First-principles data

Calculations on the reaction MoO2Cl2 → MoO2Cl* + Cl* at a full inhibitor layer of bis(dimethylamino)dimethylsilane (bound by SiMe2(NMe2)2 → SiC4H12N* + C2H6N*; 1.3 per nm²), less one molecule per cell, on bare TiSi₂(001) in the C54 phase (in-plane cell area 1.57 nm²) with rev-vdW-DF2//r2SCAN+rVV10 (remark: not checked against measurements; its electronic state is in doubt; other bonds change too; the slab has a lower form) yield an E(adsorbed products) − E(separated reactants) of -6.04 eV.